| Compound | Case | Theory | Remark | Result |
|---|---|---|---|---|
| polar orthorhombic (Pca21) HfO2 with La on 6.25% of the cation sites and Ta on 6.25% of the cation sites | stress-free, one quasi-random Hf28La2Ta2O64 cell, uniform polarization reversal with the polar and spacer layers swapping roles | r2SCAN+rVV10 | not checked against measurements | ΔE between final and initial polarization states, E_final − E_initial, with dopants kept on their original sites -3.3 meV per formula unit; P_s = ΔP/2 along the c axis 52.5 μC cm⁻² |
| bare Cu(111) | C atom (in C8H8O2Ru; bonded to O and Ru, and to Cu of the surface; one of 2 alike) of reacted tricarbonyl(1,3-cyclohexadiene)ruthenium (split into C8H8O2Ru (on Cu) and CO (on Cu)), coverage 1.14 per nm² | RPBE ΔSCF on r2SCAN+rVV10 geometries | not checked against measurements; other products may be lower | core-level C 1s binding-energy shift (relative to C bonded to O and Ru in gaseous Ru(chd)(CO)3, after adding the adsorbate-free surface's work function) -2.16 eV |
| an O vacancy with added H near the interface of amorphous SiO2 on amorphous InGaZnO4 | 2.2 Å into the amorphous InGaZnO4 from interface 2 | HISS | one site in one model; the passivant doesn't stay bonded at the defect; includes a wider rearrangement of the stack; an unsure charge correction; not checked against measurements | binding energy with respect to atomic H (positive = exothermic binding) at E_F = E_C of amorphous InGaZnO4 2.41 eV |
| β-Si3N4 | Sb_N, charge +1, spin 1/2, on the N site with 3 Si at a mean 1.74 Å, about Cs symmetry, nucleus: N with 3 Si at 1.75 to 1.76 Å, 2.69 Å from the atom with the most spin, mean of 2 alike | PBEsol on HSE06 geometries | this charge is never the stable one | ¹⁴N isotropic hyperfine coupling constant 20.4 MHz; axial part b of the ¹⁴N hyperfine interaction (A∥ = a_iso + 2b) 6.01 MHz; quadrupolar coupling constant C_Q for nitrogen-14 -1.87 MHz; atomic spin population (Voronoi partitioning) 0.121 electrons |